DFT results

According to ωB97X-D3(BJ), gaseous Bi(SiH3)3⁺ (doublet, cation of: tris(silyl)bismuth) has a q_Hirshfeld(Bi) of 0.29 e, a Hirshfeld charge on each silyl ligand of 0.24 e, an unpaired spin population on bismuth from Hirshfeld analysis of 0.74 and a Hirshfeld spin population on each silyl ligand of 0.09.